Calculated properties

Co2FeAl (Fm-3m), -3% biaxial strain in the (001) plane, other dimensions held by HISS → magnetic moment 1.27 μB per atom; vs experiment: unstrained Co2FeAl (L2_1, Fm-3m): saturation moment per atom = 1.23 μB
CdHgSe2 (P3m1), 4 + 4 superlattice by SCAN0 → calculated band gap 1.07 eV
SrLaAsS (R3m) by GGA-PBEsol → elastic Debye temperature 293.4 K
TaTiMo2 (Cmmm) by GGA-PBEsol → volume 15.9 Å³ per atom
MgZnAl (I4mm) by GGA-PBEsol → lowest optical phonon at the zone centre (negative if imaginary) 137.4 cm⁻¹, resistivity from phonons at 300 K (in the basal plane) 5.169 μΩ cm, resistivity from phonons at 300 K (along c) 5.626 μΩ cm, electron-phonon coupling constant λ 0.412, electrons' mean free path at 300 K 15.49 nm
Cd2Zn4S5Se (R3m) by HSE → volume 22.3 Å³ per atom
macedonite (PbTiO3), under biaxial strain of +2% in the (110) plane, other dimensions fixed by PET-MAD-S 1.6+D3(BJ) (machine-learned potential) (remark: doubtful: it relaxed to a cell whose proportions differ from the given one's by over 8%) → energy relative to the unstrained cell 6.735 meV/atom, mean in-plane stress, positive in tension 4.084 GPa
BaYbB2O6 (R-3) by r²SCAN → bulk modulus 79 GPa